DFT results

Crystal; System; Functional; Remark; Result
CCHCHCHC(ad) → CCHCHCC(ad) + H(ad) on Al/Ir-terminated IrAl(110) precovered with 15.6 × 10¹⁴ Al atoms/cm²; surface cell area 1.02 nm²; RPBE//rev-vdW-DF2; "not checked against measurements; the surface itself rearranges"; ΔEr (each adsorbed species calculated separately) 1.00 eV
amorphous-phase Ta2O5; reaction Ta-O + H2S → Ta-SH + H-O of one molecule with one Ta-O bond, attack at the Ta of one TaO6 unit, 1.87 Å bond taken as typical, leaving O shared by 2 Ta with a bridging angle of 135°; rev-vdW-DF2 on r2SCAN+rVV10 geometries; "the same calculation in r2SCAN+rVV10 missed its lab check on reaction energies; a learned potential made the glass; other bonds change too; the search is unsure in glasses with a metal; the molecule splits at another bond first; the attacked bond doesn't fully break"; overall reaction energy from the free gas molecule and guest-free glass to the product (negative if downhill) 1.46 eV
the reaction Ti(N(CH3)2)2* → Ti(CH3NCH2)(N(CH3)2)* + H* on Si/Ti-terminated Ti5Si3(0001); -; r2SCAN+rVV10//rev-vdW-DF2; "this method puts whole depositions too far uphill; run without spin, with rev-vdW-DF2's change with spin added; the program warned about an electronic state"; ΔEr (each adsorbed species calculated separately) -1.79 eV
Si(100)-(2×1):F with one F per dimer atom; "etch step (*Si)SnF3 → *SiF + SnF2(g) (SnF2 leaving; once the site has reacted with 2 F2; Sn in place of the reacting Si atom), 1.18 nm² surface cell"; HSE06-D3(BJ)//r2SCAN+rVV10; "r2SCAN+rVV10 missed its lab check on desorption; may include the relief of strain in an etched pit"; "ΔEr (final state: separated products) 0.15 eV; E_des of the gaseous product 0.96 eV"
(-111) crystal plane of beta-phase ZrF4, as a surface; ligand transfer F* + Zn(C2H5)2 → C2H5* + ZnF(C2H5), which hands C2H5 to a top Zr atom (originally bonded to 6 F), 1.80 nm² surface cell; HSE06-D3(BJ)//r2SCAN+rVV10; "not checked against measurements; the product has a lower form"; "net reaction energy including product desorption, relative to the separated reactants 1.80 eV; E_des(product) 2.16 eV"
α-cristobalite SiO2(101) with a single-silanol density of 4.9 nm⁻²; "reaction Ga-O-H* + Zr(NMe2)4 → Ga-O-Zr(NMe2)3* + HNMe2 (next cycle's ligand exchange; following O-H* + GaMe3 → O-GaMe2* + CH4 and then O-GaMe2* + H2O → O-GaMe(OH)* + CH4 and then O-GaMe(OH)* + H2O → O-Ga(OH)2* + CH4; the grafted Ga is bonded to one O and one OH of the surface), 1.63 nm² supercell"; HSE06-D3(BJ)//r2SCAN+rVV10; "not checked against measurements; other bonds change too; the starting surface has a lower form"; "energy of the separated products relative to the separated reactants -1.38 eV; reaction energy ΔEr before product desorption, referenced to the separated reactants -3.13 eV; ΔE_des (gaseous product) 1.74 eV"
otherwise uncovered (10-10) surface of InN; "reaction CH3* → CH2* + H* (decomposition of an adsorbed fragment; the group's H moves to a surface N atom that is three or more bonds from its site, and its C atom bonds to a surface In atom that is two bonds from its site) at two bonded surface atoms (In-CH3 and N-H), 1.61 nm² surface cell"; HSE06-D3(BJ)//r2SCAN+rVV10; not checked against measurements; "E_rxn 0.23 eV; energy of reaction to the product, lowest-energy site found -0.66 eV"
SiH3CH3(a) → CH3(a) + SiH3(a), CoSi2(110), Co/Si termination; -; optB88-vdW//rev-vdW-DF2; not checked against measurements; ΔEr (each adsorbed species calculated separately) -0.69 eV